MnTa2B2 (P4/mbm, no. 127), (100) surface plane
functional: r2SCAN+rVV10
specific surface energy: 3.53 J m⁻²

tetragonal pentamolybdenum trisilicide, (321) surface plane
functional: r²SCAN
specific surface energy: 2.57 J m⁻²

LaZn2PN4 (I-42m), (001) surface
functional: r2SCAN+rVV10
specific surface energy: 1.95 J m⁻²

ScGe2 (scandium digermanide) (Cmcm, no. 63), (101) surface plane
functional: r²SCAN
specific surface energy: 1.10 J m⁻²

Zr4CuS8 (P3m1, no. 156), (0001) surface plane
functional: r²SCAN
specific surface energy: 0.15 J m⁻²

La2Ba2O5 (P2_1/c, no. 14), (10-2) surface plane
functional: r²SCAN
specific surface energy: 0.82 J m⁻²

MgSc3C4 (Immm, no. 71), (101) surface plane
functional: r²SCAN
specific surface energy: 1.79 J m⁻²

ThK5F9 (Cmc2_1, no. 36), (130) surface plane
functional: r2SCAN+rVV10
specific surface energy: 0.49 J m⁻²